## YSc<sub>4</sub>InN<sub>6</sub> [P3m1]
DFT-r2SCAN results
m<sub>e</sub>*: 0.39 m0

## C4H12Si [Pnma], at 2 GPa
rVV10 results
m<sub>e</sub>*: 0.57 m0

## SrCF [C2/m]
MS2 results
m<sub>e</sub>*: 0.87 m0

## BaTiO3 [Amm2]
DFT-HSE06 results
m<sub>e</sub>*: 0.72 m0
experiment: BaTiO3 (phase not stated): electron mass 10 m_e (smallest effective mass, slightly oxygen-deficient)